Simulation summary

At the SG4 level, cubic MgPtCuGa in F-43m, cubic shows a softest optical mode frequency at q = 0 (negative if unstable) of 97.83 1/cm.

At the r2SCAN level, orthorhombic W2VSi2Ge in Cmmm, orthorhombic shows a ρ_calc of 10.63 g/cm3, an average nearest-neighbour interatomic distance of 2.510 angstrom, an a of 3.281 angstrom, a lattice parameter b of 4.467 angstrom, a unit cell dimension c of 11.67 angstrom and a W-site bond length averaged over the 12 nearest neighbours of 2.790 angstrom.